Calculated properties

## CH2 adsorbed on Si(100)-(2×1), with one H on each dimer atom, coverage 0.85 per nm², intact
r2SCAN+rVV10 results
remark: at best metastable, as a reacted form is lower in r2SCAN+rVV10; a bond of the surface opens
shortest bond from adsorbate C to surface Si: 1.93 Å
largest change in C-H bond length on adsorption: 0.016 Å

## SiHCH2CHCH2 adsorbed on Si-terminated MnP-type RhSi(011) (axes b < a < c)
rev-vdW-DF2 results
shortest bond from adsorbate C to surface Si: 1.97 Å
shortest bond from adsorbate Si to surface Rh: 2.37 Å
longest C-C bond length within the adsorbate: 1.57 Å
C-Si bond length within the adsorbate: 1.90 Å
Si-H bond length within the adsorbate: 1.51 Å

## thiophene adsorbed on bare NiSi(010), in the setting Pnma, whose b is the shortest axis, intact molecule, surface coverage 0.89 nm^-2
vdW-DF2 results
remark: the thin slab distorts; the surface is metastable, as it has a lower form
shortest bond from adsorbate C to surface Si: 1.96 Å

## CH3CH2C on the Si-terminated C49-TiSi2(021) surface (a < c < b)
rev-vdW-DF2 results
shortest bond from adsorbate C to surface Si: 1.85 Å
shortest bond from adsorbate C to surface Ti: 2.40 Å
longest C-C bond length within the adsorbate: 1.56 Å
longest C-H bond length within the adsorbate: 1.11 Å

## CCCCC adsorbed on Si-terminated t-MoSi2(112)
rev-vdW-DF2 results
remark: the surface itself rearranges
shortest bond from adsorbate C to surface Si: 1.83 Å
shortest bond from adsorbate C to surface Mo: 2.25 Å
longest C-C bond length within the adsorbate: 1.46 Å

## CH2NH2 adsorbed on Si-terminated NiSi2(111)
rev-vdW-DF2 results
shortest bond from adsorbate C to surface Si: 1.95 Å
C-H bond length within the adsorbate: 1.10 Å
C-N bond length within the adsorbate: 1.44 Å
N-H bond length within the adsorbate: 1.02 Å

## SiCl3CH2CHCH2(ads) on CoSi2(110) with Co/Si termination
rev-vdW-DF2 results
shortest bond from adsorbate C to surface Si: 1.92 Å
shortest bond from adsorbate Cl to surface Co: 2.63 Å
longest C-C bond length within the adsorbate: 1.54 Å
C-Si bond length within the adsorbate: 1.87 Å
longest Si-Cl bond length within the adsorbate: 2.09 Å

## adsorbed CHC on the Ru/Si-terminated (110) surface of CsCl-type RuSi
rev-vdW-DF2 results
shortest bond from adsorbate C to surface Si: 1.80 Å
shortest bond from adsorbate C to surface Ru: 2.20 Å
C-C bond length within the adsorbate: 1.32 Å
C-H bond length within the adsorbate: 1.09 Å

## Cp adsorbed on Co/Si-terminated CoSi(100)
rev-vdW-DF2 results
shortest bond from adsorbate C to surface Si: 2.01 Å
shortest bond from adsorbate C to surface Co: 2.13 Å
longest C-C bond length within the adsorbate: 1.50 Å

## CHCHC adsorbed on Si-terminated ZrSi2(021) (axes c < a < b)
rev-vdW-DF2 results
shortest bond from adsorbate C to surface Si: 1.86 Å
shortest bond from adsorbate C to surface Zr: 2.29 Å
longest C-C bond length within the adsorbate: 1.42 Å
C-H bond length within the adsorbate: 1.10 Å

## CH3 on the Si-terminated IrSi(011) surface (axes b < a < c)
rev-vdW-DF2 results
shortest bond from adsorbate C to surface Si: 1.89 Å
C-H bond length within the adsorbate: 1.10 Å

## CH3CH2CHC adsorbed on the (110) facet of Mo3Si with Si as the terminating layer
rev-vdW-DF2 results
shortest bond from adsorbate C to surface Si: 1.86 Å
shortest bond from adsorbate C to surface Mo: 2.15 Å
longest C-C bond length within the adsorbate: 1.53 Å